Calculated properties

crystal  symmetry  case  theory  electronic density of states near the Fermi level (within about 0.4 eV) [states/eV per atom]
Ru₄Rh₃Ni  P6̄m2, hexagonal  -  LDA (VWN)  1.170
A15 Mo₃Ge  -  Zn_Ge, 1-in-8 replacement  WC  0.504